Simulation summary

Crystal, Case, Theory, "Closest Hf···H contact, Hf of the molecule to H of an inhibitor [angstrom]", Hf height of the precursor above the pristine layer's top heavy atom [angstrom], net Bader charge of the adsorbed molecule [e]
bare W(110), "tetrakis(dimethylamido)hafnium adsorbed on a full inhibitor layer of acetylacetone (enol) (bound by Hacac → C5H7O2* + ½ H2; 2.7 per nm²), 1.48 nm² cell", r2SCAN+rVV10, 3.19, 3.6, 0.02